Crystal, Symmetry, System, Theory, Result
Re1 S4 Ti1, P-6m2, at 1.5 GPa, rev-vdW-DF2, lattice parameter a 3.261 Å; unit-cell parameter c 11.53 Å; volumetric mass density 5.666 g/cm³; mean nearest-neighbour distance 2.408 Å; ⟨d⟩ from the S site to its 3 NNs 2.408 Å
Pt2 S7 Se1 Sn2, Cm, -, DFT-PBEsol, formation energy -0.44 eV per atom